When hexagonal ordered Si0.5Sn0.5 (P-6m2, no. 187) (+2.25% biaxial strain parallel to (0001)) is calculated with r2SCAN, the elastic strain energy is 12.81 meV/atom and the average in-plane stress (tensile positive) is 3.236 GPa.
We ran PET-MAD-S 1.6 (machine-learned potential) on tetragonal KLiSe (P4/nmm, no. 129) (+1.5% biaxial (110) strain at constant perpendicular cell length) and found that its elastic strain energy is 1.990 meV/atom and its average in-plane stress (tensile positive) is 0.847 GPa.
When zinc-blende BP (-3% biaxial strain parallel to (111)) is calculated with PET-MAD-S 1.6 (machine-learned potential), the elastic strain energy is 31.64 meV/atom and the average in-plane stress (tensile positive) is -15.33 GPa.
We ran SevenNet-l3i5 (machine-learned potential) on trigonal ordered In0.5Al0.5N (P3m1, no. 156) (+0.8% biaxial strain parallel to (0001)) and found that its elastic strain energy is 1.618 meV/atom and its average in-plane stress (tensile positive) is 2.412 GPa.
When Si2GeSn (P-4m2) (+2% biaxial strain in the (001) plane) is calculated with GFN1-xTB (tight binding), the elastic strain energy is 5.466 meV/atom and the average in-plane stress (tensile positive) is 1.722 GPa.
We ran r2SCAN on rhombohedral NaNCO (R3m, no. 160) (-1.2% biaxial strain parallel to (0001)) and found that its elastic strain energy is 0.792 meV/atom and its average in-plane stress (tensile positive) is -0.569 GPa.
When cubic BN (F-43m, no. 216) (-3% biaxial strain parallel to (110)) is calculated with PET-MAD-S 1.6 (machine-learned potential), the elastic strain energy is 34.13 meV/atom and the average in-plane stress (tensile positive) is -32.77 GPa.
When hcp Zn (P63/mmc) (+3.6% uniaxial strain along [11-20], other dimensions held) is calculated with rev-vdW-DF2 (remark: doubtful), the elastic strain energy is 9.282 meV/atom.